DFT results

## CoPt4Zn in P4/mmm
PET-OMat-S (machine-learned potential) results
ΔH_f: -0.25 eV/atom